Within RPBE//rev-vdW-DF2, Al(C2H5)2(acac) adsorbed on Al/Ir-terminated IrAl(110) (acac: acetylacetonate) (remark: the same calculation in rev-vdW-DF2 missed its lab check; a bond is so stretched that an adsorbate may be little more than its pieces) is found to have a binding energy to the surface (negative if bound) of 0.74 eV and a formation energy relative to Al(s), CH4(g), H2O(g) and H2(g) of 8.46 eV. SiI2N(C(CH3)(NCH3))(CH3)(ad) on the (100) face of delta-phase Ni2Si ending in a layer of Ni (b axis shortest, c axis longest) was studied in optB88-vdW//rev-vdW-DF2 (remark: the same calculation in rev-vdW-DF2 missed its lab check; some starts fell apart, so it may be short-lived), where its formation energy relative to CH4(g), NH3(g), SiH4(g), HI(g) and H2(g) equals -0.39 eV.